Sn₂Ni₂VTa [P6₃/mmc, No. 194]
functional: DFT (r2SCAN)
bulk modulus: 162 GPa

K3As [P63/mmc]
functional: r2SCAN+rVV10
bulk modulus: 15 GPa

Nb2MoBe2 [P4/mbm]
functional: DFT (r2SCAN)
bulk modulus: 194 GPa

CdFeTi₄ [P4/mmm, No. 123]
functional: DFT (r2SCAN)
bulk modulus: 127 GPa

AlMnF₅ [Cmcm, No. 63]
functional: r2SCAN+U
bulk modulus: 96 GPa

Co₃FeZr₂Si₄ [P4̄m2, No. 115]
functional: DFT (r2SCAN)
bulk modulus: 198 GPa

ZnLa₂BaO₅ [I4/mcm, No. 140]
functional: DFT (r2SCAN)
bulk modulus: 118 GPa

Ta4V2N3 [C2/m]
functional: DFT (r2SCAN)
bulk modulus: 271 GPa

BaZnBF₇ [P2₁/m, No. 11]
functional: r2SCAN+rVV10
bulk modulus: 58 GPa

VCrGeC [P63mc], no spin
functional: DFT (r2SCAN)
bulk modulus: 209 GPa

AlPt₄Lu [I4/mmm, No. 139]
functional: DFT (r2SCAN)
bulk modulus: 201 GPa

ZrSiO [P4/nmm, No. 129]
functional: DFT (r2SCAN)
bulk modulus: 184 GPa

YCo3Ni2 [P6/mmm]
functional: DFT (r2SCAN)
bulk modulus: 137 GPa

γ-Be₂BO₃F
functional: DFT (r2SCAN)
bulk modulus: 132 GPa

ZnNa₂H₄ [P4̄2₁c, No. 114]
functional: DFT (r2SCAN)
bulk modulus: 19 GPa

FeCoSi [Pnma]
functional: DFT (r2SCAN)
bulk modulus: 199 GPa

NiGd₂SiI [P6₃mc, No. 186]
functional: r2SCAN+rVV10
bulk modulus: 66 GPa

tetragonal Pt₂LaGe₂
functional: DFT (r2SCAN)
bulk modulus: 137 GPa

CdPd₃ [I4/mmm, No. 139], spin polarisation off
functional: DFT (r2SCAN)
bulk modulus: 153 GPa

LiSrAlF6 [P-31c]
functional: r2SCAN+rVV10
bulk modulus: 69 GPa

PdZnCs₂F₆ [Fm3̄m, No. 225]
functional: r2SCAN+rVV10
bulk modulus: 81 GPa

GaInS₂ [P2/m, No. 10]
functional: DFT (r2SCAN)
bulk modulus: 25 GPa

β-Bi₂Pd
functional: DFT (r2SCAN)
bulk modulus: 52 GPa

stannite copper manganese tin selenide [I4̄2m, No. 121]
functional: DFT (r2SCAN)
bulk modulus: 61 GPa